Computed values

Sc<sub>4</sub>IrPd<sub>3</sub> (space group P4/mmm)
functional: PBEsol
resistivity from phonons at 300 K (along c): 13.16 μΩ cm
electron-phonon coupling constant λ: 0.302
electrons' mean free path at 300 K: 8.268 nm

Pt<sub>2</sub>HfGe<sub>2</sub> (space group I4/mmm)
functional: PET-OMat-S (machine-learned potential)
remark: doubtful: it relaxed to a cell whose proportions differ from the given one's by over 8%
formation energy: -0.38 eV per atom

SiSSe (space group C2/m), -3% biaxial strain in the (001) plane
functional: SevenNet-0+D3(BJ) (machine-learned potential)
energy relative to the unstrained cell: 7.695 meV/atom
mean in-plane stress, positive in tension: -1.766 GPa

FeNiAs (space group P-62m)
functional: PBEsol+SOC
remark: not the ground state
magnetic moment: 0.74 μB per atom

Mo<sub>2</sub>Rh (space group Fd-3m)
functional: r²SCAN
formation energy: 0.23 eV per atom

Ba<sub>2</sub>AuP (space group R3m)
functional: PET-OMAD-S (machine-learned potential)
volume: 35.1 Å³ per atom

BaCaAs<sub>2</sub> (space group P-6m2), uniaxial strain ε = -2% along [1-100]
functional: PBEsol
volume: 30.2 Å³ per atom

Ga<sub>2</sub>AlNP<sub>2</sub> (space group Imm2)
functional: PBEsol
volume: 16.6 Å³ per atom